DFT results

ScMo3B4 (Amm2, no. 38)
functional: r2SCAN
scandium electric field gradient (Vzz): 0.99 ×10²¹ V/m²
η of the EFG at Sc: 0.20
modulus of the scandium nuclear quadrupole coupling e²Qq/h: 5.27 MHz
Sc NQR frequency ν_NQR (highest line): 1.13 MHz

RaFeRuO6 (P312, no. 149)
functional: r2SCAN+U
radium electric field gradient (Vzz): -30.9 ×10²¹ V/m²
η of the EFG at Ra: 0.00
iron electric field gradient (Vzz): 3.63 ×10²¹ V/m²
η of the EFG at Fe: 0.00
ruthenium electric field gradient (Vzz): 3.99 ×10²¹ V/m²
η of the EFG at Ru: 0.00

Ce2TaNbN6 (P21/c)
functional: r2SCAN
tantalum electric field gradient (Vzz): 7.97 ×10²¹ V/m²
η of the EFG at Ta: 0.93
modulus of the tantalum nuclear quadrupole coupling e²Qq/h: 611 MHz
Ta NQR frequency ν_NQR (highest line): 119 MHz
niobium electric field gradient (Vzz): -3.11 ×10²¹ V/m²
η of the EFG at Nb: 0.98

CaPd3Ge (P4mm, no. 99)
functional: r2SCAN
calcium electric field gradient (Vzz): 0.82 ×10²¹ V/m²
η of the EFG at Ca: 0.00
modulus of the calcium nuclear quadrupole coupling e²Qq/h: 0.809 MHz
Ca NQR frequency ν_NQR (highest line): 0.173 MHz
germanium electric field gradient (Vzz): -8.54 ×10²¹ V/m²
η of the EFG at Ge: 0.00